Calculated properties

Calculations on Ti2WNi (space group Fm-3m) with HSE06 hybrid DFT yield a density of states within about 0.4 eV of the Fermi level of 0.403 states/eV per atom.